Simulation summary

Q: What does PET-OMat-S (machine-learned potential) give for tetragonal SrMgAuGe2 (strontium magnesium gold germanide) [I-4m2, tetragonal]?
A: The maximum phonon frequency at Γ (simulation cell) is 255.6 cm-1.

Task: estimate the DFT (PBEsol) result for monoclinic Pt3Pd6Tl2Cd intermetallic [C2/m, monoclinic].
Answer: polycrystalline transverse sound velocity 1.686 km s⁻¹ and elastic-constant Debye temperature T_D 225.1 K

Q: What does hybrid DFT (HSE06) give for Ba6Se3TeS2 [C2/m] (-3% biaxial strain in the (001) plane)?
A: The computed minimum direct energy gap is 2.521 eV.

Q: What does r²SCAN+D3(BJ)-ATM give for monoclinic Cs5F4Cl [C2/m, monoclinic] (strained +3.38% in shear between [100] and [010])?
A: The strain energy E_s is 1.668 meV/atom and the shear stress σ_s is 0.536 GPa.

Q: What does hybrid DFT (HSE06) give for monoclinic ordered Cs0.4Li0.6At [C2/m, monoclinic]?
A: The computed minimum direct energy gap is 3.711 eV.

Q: What does DFT (r2SCAN) give for C40 chromium disilicide?
A: The length of lattice vector a is 4.365 Å, the cell parameter along the c axis is 6.314 Å, the crystallographic density D_x is 5.171 g/cc and the mean nearest-neighbour distance is 2.452 Å.
In the lab, CrSi2 (P6222) shows a = 4.42, c = 6.35 Å (C40) and a density of 4910 kg/m³ (C40).

Task: estimate the MACE-MPA-0 (machine-learned potential) result for rhombohedral ordered Mg0.6Zn0.4O [R-3m, rhombohedral].
Answer: ΔE_f -2.27 eV/atom

Task: estimate the DFT (PBEsol) result for rhombohedral PbLa2SnO6 (lead lanthanum tin oxide) [R3, rhombohedral].
Answer: min. optical phonon freq. at Γ (imag. as negative) 84.14 cm-1, mean electronic dielectric constant ε_∞ 5.229, direction-averaged n(0) 2.287 and optical anisotropy Δn (n_e − n_o) -0.054

Q: What does WC give for cubic BeZn3S4 (beryllium zinc sulfide) [P-43m, cubic]?
A: The electron band mass is 0.21 m_0.

Task: estimate the MS2 result for tetragonal MgZr2Ga intermetallic [P4/mmm, tetragonal].
Answer: density of states within about 0.2 eV of the Fermi energy 0.789 states/eV per atom

Task: estimate the DFT (PBEsol) result for monoclinic MgCd2AsClI2 [Pm, monoclinic] (in the MgZn2AsClI2 lattice) (remark: doubtful).
Answer: mean electronic dielectric constant ε_∞ 5.857 and direction-averaged n(0) 2.420

Task: estimate the hybrid DFT (HSE06) result for NaCd2AlS4 [I-42m] (on the lattice of NaMg2AlS4).
Answer: computed minimum direct energy gap 3.344 eV

Q: What does LAK give for tetragonal Ga3BN2P2 [P-4m2, tetragonal]?
A: The ΔE_f is -0.41 eV/atom.

Task: estimate the DFT (PBEsol) result for rhombohedral Ba2LaTaO6 (barium lanthanum tantalum oxide) [R-3, rhombohedral] (uniaxially strained by +2.4% along [1-100], zero transverse strain).
Answer: min. optical phonon freq. at Γ (imag. as negative) 41.61 cm-1

Q: What does PET-OMat-S (machine-learned potential) give for tetragonal CaAuAgGe2 (calcium gold silver germanide) [I-4m2, tetragonal] (in the CaAuCuGe2 lattice) (remark: without LO-TO splitting)?
A: The top zone-centre optical mode is 289 cm-1.

Task: estimate the r²SCAN+D4 result for orthorhombic GaAl3P3As [Pmm2, orthorhombic] (remark: without LO-TO splitting).
Answer: top zone-centre optical mode 469 cm-1

Q: What does hybrid DFT (HSE06) give for trigonal cesium hexafluorostannate [P-3m1, trigonal]?
A: The atomic volume is 20.2 Å3/atom.

Task: estimate the hybrid DFT (HSE06) result for FeAsTe [P21/c].
Answer: atomic volume 17.6 Å3/atom

Task: estimate the hybrid DFT (HSE06) result for Rb2LiAlF6 [P-3m1].
Answer: length of lattice vector a 5.955 Å, cell parameter along the c axis 4.953 Å, crystallographic density D_x 3.481 g/cc and mean nearest-neighbour distance 2.067 Å

Task: estimate the DFT (r2SCAN) result for tetragonal TaZnAg intermetallic [P4/nmm, tetragonal].
Answer: density of states within about 0.2 eV of the Fermi energy 0.530 states/eV per atom, direction-averaged Drude plasma frequency 5.209 eV, in-plane Drude plasma frequency 5.855 eV, intraband plasma frequency ω_p (E ∥ c) 3.583 eV, ρ_0λ averaged over transport directions 11.26 10⁻¹⁶ Ω m² and resistivity–mean free path product in the basal plane 9.051 10⁻¹⁶ Ω m²

Q: What does DFT (LDA) give for half-Heusler ErPtBi (in the ErPtSb lattice)?
A: The density of states within about 0.2 eV of the Fermi energy is 5.871 states/eV per atom, the average Fermi velocity is 0.345 10⁵ m/s, the spin polarization near the Fermi level is -96.39 % and the maximum spin magnetic moment on a single atom is 2.700 μB.

Task: estimate the DFT (PBEsol) result for Ga2AlBN4 [P-42m].
Answer: ΔE_f -0.84 eV/atom

Task: estimate the PBEsol+DMFT result for cubic Sr2RuAlO6 (strontium ruthenium aluminum oxide) [Fm-3m, cubic] (biaxially strained by +1.5% in the (001) plane, cell otherwise fixed) (remark: not the ground state).
Answer: largest screened d-shell local moment in the paramagnetic phase 2.308 μB and maximum equal-time d-shell moment 2.632 μB

Q: What does hybrid DFT (HSE06) give for tetragonal Hf2Ir intermetallic [P4/mmm, tetragonal] (remark: doubtful: it includes the strain energy of another functional's geometry)?
A: The ΔE_f is -0.66 eV/atom.

Task: estimate the MS-B86bl result for Zr2AlN [R-3m].
Answer: atomic volume 16.5 Å3/atom

Q: What does PET-OMAD-S (machine-learned potential) give for orthorhombic Sn4CGe3 [Amm2, orthorhombic]?
A: The ΔE_f is 0.48 eV/atom.

Task: estimate the SevenNet-0 (machine-learned potential) result for hexagonal Y3CoAl3Si2 (yttrium cobalt aluminum silicide) [P-62m, hexagonal].
Answer: G_H 27.97 GPa, Hill-averaged Young's modulus 75.67 GPa, elastic tensor component C11 108.9 GPa, elastic tensor component C12 69.40 GPa, elastic tensor component C13 68.70 GPa and elastic tensor component C33 146.1 GPa

Task: estimate the DFT (PBEsol) result for rhombohedral Au2GaSb (gold gallium antimonide) [R-3m, rhombohedral].
Answer: density of states within about 0.2 eV of the Fermi energy 0.422 states/eV per atom, average Fermi velocity 11.10 10⁵ m/s, G_H 18.16 GPa, Hill-averaged Young's modulus 51.30 GPa, elastic tensor component C11 144.3 GPa and elastic tensor component C12 82.91 GPa

Q: What does DFT (PBEsol) give for monoclinic KC2O2 [C2/m, monoclinic] (remark: without LO-TO splitting)?
A: The top zone-centre optical mode is 1797 cm-1.

Q: What does SevenNet-0 (machine-learned potential) give for C15 LaRu2 [Fd-3m]?
A: The min. optical phonon freq. at Γ (imag. as negative) is -68.96 cm-1.

Task: estimate the SCAN+rVV10 result for tetragonal PtAu3 intermetallic [P4/mmm, tetragonal].
Answer: ΔE_f 0.04 eV/atom

Q: What does DFT (PBEsol) give for La2FeZnO6 [R-3] (at 15 GPa)?
A: The magnetic moment per atom is 0.20 μB/atom.